compound; symmetry; system; theory; remark; result
tetragonal Ba2RuSnO6; No. 123; -; r2SCAN meta-GGA; doubtful; "near-EF spin polarization -86.68 %; maximum site-projected spin moment 1.148 μ_B"
hexagonal Tl3I2Br; No. 187; -; MACE-MPA-0 (machine-learned potential); -; "Hill-averaged shear modulus GH 5.26 GPa; Young's modulus E in the Hill approximation 13.99 GPa; elastic stiffness coefficient c11 17.07 GPa; elastic stiffness coefficient c12 10.95 GPa; elastic stiffness coefficient c13 10.65 GPa; elastic stiffness coefficient c33 26.23 GPa"
orthorhombic Sb2S3 (antimony trisulfide); No. 62; +0.75% uniaxial strain along [010]; PBE+D3(BJ); -; "total energy per atom referenced to zero strain 0.325 meV/atom; uniaxial stress (tension positive) 0.591 GPa"
GaAlAsP; Pm; -1.5% uniaxial strain along [010]; DFT (PBEsol); -; "reciprocal of the direction-averaged inverse hole effective mass 0.216 m_e; total energy per atom referenced to zero strain 1.917 meV/atom; uniaxial stress (tension positive) -1.860 GPa"
trigonal Mg4GeSiO8; No. 156; -; rigid-ion Morse (force field); without LO-TO splitting; highest Γ-point phonon frequency 887 cm^-1
monoclinic RbMg4LaAs4; No. 10; -; r²SCAN0; -; calculated lowest direct band-gap energy E_dir 2.430 eV
YMn2Ge2C; P4/mmm; +1.5% shear strain between [100] and [001]; DFT (PBE); -; "average nearest-neighbor distance ⟨dNN⟩ 2.252 Å; min. Mn–1NN distance 1.958 Å; first-shell Mn bond distance (max.) 1.959 Å"
In2B2N3As; Pmm2; -; rVV10; -; average volume per atom 17.3 Å³ per atom
trigonal Ge2SbGaTe5; No. 156; P3m1 order with 40% unlike pairs; rVV10; -; "density of states within about 0.4 eV of the Fermi energy 0.392 states/eV per atom; total energy minus that of the P3m1 configuration in which 20% of pairs are unlike -1.002 meV/atom"
AlCl3; -; sheet, -1% biaxial strain in its plane; r2SCAN meta-GGA; -; ionization potential 8.24 eV
WAsI; Pm; -1.5% biaxial strain in the (001) plane; vdW-DF-C09; -; average volume per atom 22.3 Å³ per atom
Sr2ZrRuO6; P4/mmm; started as P4/mmm; r2SCAN meta-GGA; -; net spin moment 0.21 μB per atom